Crystal	Case	Theory	Remark	Quadrupole coupling C_Q of ¹⁷O [MHz]
amorphous phase of InGaZnO₄ (3 K/ps quench)	O atom (bonded to 2 In and 1 Ga; 3.88 Å from the defect) at an O vacancy (charge +2; the missing O was bonded to 2 Ga and 1 Zn; nearest metals Ga at 1.9 Å, Zn at 1.9 Å, Ga at 2.0 Å, Zn at 3.2 Å and Zn at 3.3 Å)	LAK on r2SCAN geometries	such values missed their lab check; a learned potential made the glass	4.94